{"formula": "amorphous InGaZnO4 of low density (4.75 g/cm³)", "case": "O atom (bonded to 2 In and 1 Zn; to 2 In and 2 Zn without the defect; 2.31 Å from the defect) at an O vacancy (charge +2; the missing O was bonded to 2 In and 1 Ga; nearest metals In at 2.1 Å, In at 2.3 Å, Ga at 2.7 Å, Ga at 3.3 Å and Ga at 3.9 Å)", "xc": "r²SCAN", "remark": "not checked against measurements; a learned potential made the glass; without the cell's charged background, about 0.2 eV higher per unit of positive charge; with the core hole its sign may differ", "initial-state chemical shift of the O 1s binding energy from its mean in the defect-free film [eV]": -0.14, "initial-state contribution to the O 1s binding energy shift, referenced to the same atom with no defect present [eV]": 0.15}